Calculated properties

ordered Sc₀.₁₂₅Al₀.₈₇₅N [Cm], iron interstitial (Feᵢ), ordered alloy
functional: r2SCAN
remark: a lower state may be missing
number of unpaired spins in charge state +3: 1
number of unpaired spins in charge state +2: 0.0
number of unpaired spins in charge state +1: 3
number of unpaired spins in charge state 0: 2
number of unpaired spins in charge state -1: 1
on-site magnetic moment of Fe in the +3 charge state, integrated over the PAW sphere: 0.97 Bohr magnetons

wurtzite GaN co-doped with Li (12.5% of cation sites) and Nb (12.5% of cation sites), zero stress, one Ga₃₆Li₆Nb₆N₄₈ special quasirandom structure (SQS)
functional: r2SCAN+rVV10
remark: not checked against measurements; the gap is narrow, which makes responses unsure; functionals disagree widely
electromechanical coupling coefficient k_t²: 0.0 %

a free-standing (101) film of 6 cation layers cut from tetragonal (P42/nmc) Hf0.5Zr0.5O2, indexed on a 3.6 × 3.6 × 5.2 Å cell, Hf and Zr in alternate planes, bare
functional: one-shot HSE06 on r2SCAN+rVV10 orbitals and geometries
remark: not checked against measurements; the k-mesh can miss a band edge
energy from the valence band maximum to the vacuum level (average of both surfaces): 7.88 eV
Eea averaged over the two sides: 2.25 eV
calculated VBM–CBM gap (counting any surface states): 5.63 eV

B-O bond breaking by acid hydrolysis (H₃O⁺, aqueous) in the B(OH)₂-OB(OH)₂ cluster model of B₂O₃, extra explicit waters: 3, etchant: 1 M, mechanism: associative
functional: PBE0-D3(BJ)/SMD//B3LYP-D4
remark: this method missed its lab check; the change with temperature is unreliable; probably too high, as the hydronium must stay beside the bond
common logarithm of the transition-state theory (TST) rate per bond per second in 1 molar etchant at 80 °C: 1.9
common logarithm of the transition-state theory (TST) rate per bond per second in 1 molar etchant at 160 °C: 2.0

the aqueous cleavage of the Al-O bond of [Al(OH)3-OSi(OH)3]⁻ (a cluster model of a silicate of Al) by acid hydrolysis with H3O⁺, 3 further explicit waters, etchant at 1 mol/L, hydrolysis
functional: LC-ωPBE-D3(BJ)/SMD//B3LYP-D4
remark: this method missed its lab check; the metal has fewer neighbors than in many solids, so may react far more easily than its film; the metal may hold too few waters; ωB97M-V's barriers on metals are below measured ones; forms with a further bridge, which can be much lower, were left out
Gibbs free energy barrier at 25 °C (largest rise from the reactants or any preceding minimum): 45.2 kJ mol⁻¹
common logarithm of the transition-state theory (TST) rate per bond per second in 1 molar etchant at 25 °C: 4.9

amorphous In-Ga-Zn oxide (In:Ga:Zn = 2:3:1), In atom (bonded to 6 O; 2.42 Å from the defect) at an O vacancy holding two H (charge 0; as two H on metals; the missing O was bonded to 2 In, 1 Ga and 1 Zn; nearest metals In at 1.8 Å, Ga at 2.1 Å, Zn at 2.4 Å, In at 2.4 Å and In at 3.4 Å)
functional: r2SCAN
remark: not checked against measurements; a learned potential made the glass; with the core hole its sign may differ
initial-state In 1s binding energy relative to the average for indium in the defect-free film: -0.14 eV
In 1s binding energy shift without final-state effects, relative to the same atom in the absence of the defect: -0.03 eV

amorphous InGaZnO_x (In/Ga/Zn molar ratio 1/1/2), O atom (bonded to 1 In and 2 Ga; 2.96 Å from the defect) at interstitial H (charge -1; as a hydroxyl; nearest metals Zn at 2.4 Å, Zn at 2.5 Å, Zn at 2.6 Å, In at 2.8 Å and Zn at 3.1 Å)
functional: LAK on r2SCAN geometries
remark: such values missed their lab check; a learned potential made the glass; it may ionize in a larger cell; metals trap two of the electrons, and in HSE06 such forms are almost never as stable as charge +1
electric quadrupole coupling constant C_Q of the O-17 nucleus: 5.09 MHz

amorphous SiO₂ surface with an OH density of 4.1 nm⁻², reaction C4H12NOSi* + H* → C4H13NOSi at a full inhibitor layer of bis(dimethylamino)dimethylsilane (bound by SiMe2(NMe2)2 + H* → SiC4H12N* + C2H7N; 2.1 per nm²), 1.45 nm² surface unit cell
functional: transition-state theory on HSE06-D3(BJ)//r2SCAN+rVV10
remark: r2SCAN+rVV10 missed its lab check on layers' densities and losses; a lower path may exist; one patch of a glass that a learned potential made; the products lie above the transition state; the slab has a lower form
Arrhenius Ea,fwd at 250 °C: 1.61 eV
log10 of the first-order rate constant of the forward reaction in s⁻¹ at 250 °C: -2.7

silicon [Fd3̄m], ordered alloy with aluminum at a site fraction x = 1/16 on the silicon sublattice, cell formula Si₁₅Al, SG F4̄3m, charge 0, shear plane (111), shear direction [112̄], other σij = 0
functional: r2SCAN
normal strain εn across the shear plane at γ = 42%: -1.9 %

gas-phase dissociation C6F14⁻ (much stretched) → CF3CF2CF2CF2CF2CF2 + F⁻, parent molecule: perfluorohexane
functional: ωB97M-V//ωB97X-D3(BJ)
remark: not checked against measurements
energy change on dissociation at 0 K: 2.08 eV

reaction Ir(C2H4)2(acac)* → Ir(C2H4)(acac)* + C2H4* on Ir(111), acac: acetylacetonate
functional: harmonic transition-state theory on optB88-vdW//rev-vdW-DF2
remark: the same calculation in rev-vdW-DF2 missed its lab check on barriers; it probably has a faster way to split; DFT didn't follow the whole path
log10 kf(200 °C) in s⁻¹: 8.2
log10 kf(300 °C) in s⁻¹: 9.0
log10 kf(400 °C) in s⁻¹: 9.6
log10 of the reverse rate constant in s⁻¹ at 300 °C, per site at unit coverages: 1.9
log10 of the reactive sticking probability at 300 °C: 0.0

substitutional nitrogen impurity (N_O) in an amorphous oxide of In and Ga in the atomic ratio 2:1, EF at the CBM, chemical potentials referenced to ½N₂ and ½O₂
functional: r2SCAN
remark: a learned potential made the glass; not checked against measurements, and a related check on crystals missed; a single hole may be bound too weakly
formation energy spread (1σ) over sites at charge 0: 0.14 eV

Si₄₆N₃₂C₂₆H₂₈ model of a-SiCN:H at 21 at% H, one NH3 molecule
functional: r2SCAN+rVV10
remark: not checked against measurements; the glass is a bond-switching model; for the intact gas, which may also react with the glass; in some cells one of the path's saddles is unconfirmed, so the barrier may be too low, or a lower path may be missing, or counted from a lower form of the glass
permeation energy barrier ΔE_perm (top of the easiest pathway through the glass, with the free gas as zero), median value for 5 cells: 1.86 eV
activation energy for permeation with ZPE correction (peak of the most favourable route through the glass, measured from the free gas, median across 5 cells): 2.01 eV
energy barrier for diffusion along the easiest path through the glass (highest point minus lowest-energy site, median of 5 supercells): 2.45 eV
ZPVE-corrected diffusion energy barrier (top of the easiest percolation path through the glass, lowest-energy site taken as zero, median over 5 cells): 2.46 eV

clean Ru(0001), H2O adsorbed on a full inhibitor layer of acetylacetone (enol) (bound by Hacac → C5H7O2* + ½ H2; 2.5 per nm²), 1.57 nm² surface unit cell
functional: optB88-vdW//r2SCAN+rVV10
remark: r2SCAN+rVV10 missed its lab check on layers' densities and losses
molecular adsorption energy (negative if bound): -0.47 eV

one Nb adatom on free-standing monolayer h-BN with a four-atom hole (one N and its three neighbours) whose 6 rim atoms are replaced by O
functional: rev-vdW-DF2 on r2SCAN+rVV10 geometries
remark: not checked against measurements; the top is a crossing of two electronic states; assumes that the spin changes freely
ΔE‡ for passage through the sheet, relative to the landing site: 0.19 eV

amorphous InGaZnO_x (In/Ga/Zn molar ratio 1/1/4), Ga atom (bonded to 4 O; 3.59 Å from the defect) at an O vacancy (charge 0; the missing O was bonded to 1 In and 3 Zn; nearest metals Zn at 1.5 Å, Zn at 1.7 Å, In at 1.9 Å, Zn at 2.5 Å and Zn at 3.6 Å)
functional: LAK on r2SCAN geometries
remark: such values missed their lab check; a learned potential made the glass
gallium-71 quadrupolar coupling C_Q: 11.0 MHz

amorphous Si₃N₄ with 4.3 NH₂ and 4.3 NH per 100 Å² of surface, reaction [C2H3O2]* + HfCp(OMe)3 → OMe* + [C2H3O2]Hf(C5H5)(OMe)2 (HfCp(OMe)3 = (cyclopentadienyl)trimethoxohafnium) at a full inhibitor layer of acetic acid (bound by AcOH + NH2* → C2H3O2* + NH3; 4.3 per nm²), 1.16 nm² surface unit cell
functional: optB88-vdW//r2SCAN+rVV10
remark: not checked against measurements; a higher saddle may lie on the way; from a constrained structure, not a true saddle; its edge-sharing tetrahedra may be unusually reactive; one patch of a glass that a learned potential made; the slab has a lower form
TS energy relative to separated reactants: 0.43 eV
activation barrier relative to the adsorbed state: 1.41 eV

InAl7N8 [Cm], Mg on Al's site, an ordered alloy, on the 2a site with 4 N neighbours at a mean 1.91 Å, with chemical potentials relative to the elements of -1.4 eV for Mg and -3.06 eV for Al
functional: r2SCAN with HSE06 band edges
remark: not checked against measurements
charge-state 0 formation energy (EF at the VB maximum): 1.63 eV
charge-state -1 formation energy (EF at the VB maximum): 2.50 eV
defect formation energy at mid-gap: 0.24 eV

one indium atom incorporated on the aluminum sublattice of CoAl at 2.1 Å below the Al/Co-terminated (110) face
functional: RPBE on rescaled rev-vdW-DF2 geometries
remark: the same calculation in rev-vdW-DF2 missed its lab check on pure metals; run without spin, though it may be magnetic
formation energy of substitutional In at the Al site relative to InH₃(g) − 3/2 H₂(g) and Al(s): 0.46 eV
E_segr from a like site at 4.1 Å depth to this site (negative if exothermic): -0.04 eV

gas-phase dissociative ionization e⁻ + Sn(OH)(OiPr) → Sn(OH)⁺ + OiPr + 2 e⁻
functional: PBE0-D3(BJ)//ωB97X-D3(BJ)
remark: not checked against measurements
thermochemical threshold Eth(0 K): 10.19 eV

the gas-phase dissociation AlF(NH2) → Al(NH2) + F
functional: CCSD(T)//ωB97X-D3(BJ)
remark: not checked against measurements
BDE(0 K): 4.92 eV

amorphous WO3 with 4.1 OH per nm² (a model of tungsten's native oxide), reaction Hf(NMe2)4 → Hf(NMe2)3* + NMe2* (Hf(NMe2)4 = tetrakis(dimethylamido)hafnium), 1.46 nm² cell
functional: rev-vdW-DF2//r2SCAN+rVV10
remark: r2SCAN+rVV10 missed its lab check on barriers; a lower path may exist; one patch of a glass that a learned potential made
activation barrier relative to the adsorbed state: 0.23 eV
TS energy relative to separated reactants: -1.41 eV

O₂* → 2 O* on the Si-terminated (112) surface of tetragonal MoSi₂ with 7.3 preadsorbed O atoms per nm², 1.24 nm² surface supercell
functional: harmonic transition-state theory on r2SCAN+rVV10//rev-vdW-DF2
remark: the same calculation in rev-vdW-DF2 missed its lab check on clean surfaces' barriers; the layer has a lower arrangement that the search missed; the surface itself rearranges; counts from the reactant's rearranged layer; the top may be too high, as its layer is in a higher form than the reactant's; may include a further rebuilding of the surface; any barrier to entering the layer is left out
log10(reaction probability per collision from the gas) at 300 °C, site blocking by the layer ignored: 0.0

gas-phase ion-pair formation e⁻ + TiEtCl3 → TiCl3⁻ + C2H5⁺ + e⁻
functional: PBE0-D3(BJ)//ωB97X-D3(BJ)
remark: not checked against measurements
thermochemical threshold Eth(0 K): 8.16 eV

rutile germania, substitutional titanium on the germanium site (TiGe), total magnetic moment 0 μB for q = 0 and 1 μB for q = -1
functional: HISS
remark: such barriers missed their lab check, and real ones can be far lower
electron capture barrier Eb (classical, CCD, initial charge state q = 0): 0.02 eV
Marcus barrier for electron capture in charge state 0: 0.02 eV
ΔEb for hole capture, q = -1 (classical, from potential energy curves along the configuration coordinate): 2.26 eV
Marcus barrier for hole capture in charge state -1: 2.18 eV

magnesia, interstitial silver diffusion, path: the lowest for long-range travel, charge +1
functional: PBEsol
remark: a rival form or path lies close; not checked against measurements
minimum eigenvalue of ΔPij = Pij(saddle) − ⟨Pij(ground state)⟩, averaged over orientations, P being the elastic dipole tensor (positive for expansion): -16.8 eV
intermediate principal value of the saddle-point elastic dipole tensor relative to the orientation-averaged ground state (positive = expansive): 5.6 eV
highest principal value of the activation elastic dipole tensor (saddle point minus orientation-averaged ground state, positive for expansion): 11.4 eV

gas-phase dissociative ionization e⁻ + n-Si4H10 → SiH3SiH2SiH2 + SiH3⁺ + 2 e⁻, parent molecule: tetrasilane
functional: PBE0-D3(BJ)//ωB97X-D3(BJ)
remark: not checked against measurements
thermochemical threshold Eth(0 K): 11.32 eV

an SnS-type monolayer of SnTe, at -2% strain along the zigzag axis with the other axis held, in a form with no polar shift, on the polar form's lattice
functional: LDA
remark: not checked against measurements; it has no polar well
relative energy (polar phase set to zero): 0.00 meV per 4-atom cell

gas-phase BF(NH₂) fragmentation yielding BF and NH₂
functional: PBE0-D3(BJ)//ωB97X-D3(BJ)
remark: not checked against measurements
BDE(0 K): 3.62 eV

AlF₃ in its bulk form [R-3c], etch reaction AlF3(s) + 2 PMe3(g) → AlF3(PMe3)2(g)
functional: RPBE//r2SCAN+rVV10
remark: only r2SCAN+rVV10 has a lab check's verdict
overall reaction energy, normalised to the number of atoms removed: 0.21 eV

amorphous In-Ga-Zn oxide (In:Ga:Zn = 2:1:1), Zn atom (bonded to 4 O; 3.01 Å from the defect) at interstitial H (charge +1; as a hydroxyl; nearest metals Zn at 2.6 Å, In at 2.6 Å, In at 2.6 Å, Zn at 3.0 Å and Ga at 3.0 Å)
functional: HSE06 on r2SCAN geometries
remark: such values missed their lab check; a learned potential made the glass
⁶⁷Zn quadrupole coupling constant (C_Q): -25.8 MHz

oxygen atom transfer from adsorbed CuO(Me-amd) to the Cu(111) surface leaving adsorbed Cu(Me-amd), Me-amd: N,N'-dimethylacetamidinate
functional: RPBE//rev-vdW-DF2
energy barrier for the surface reaction from the adsorbed initial state: 0.75 eV